## Al solute at the (20-21)[1-210] STGB in hcp Ru, solute coverage of 1.39 nm⁻²
r2SCAN results
remark: this method missed its lab check
energy change on moving the solute from its most stable bulk Ru site to the most stable segregation site (negative if bound): -0.61 eV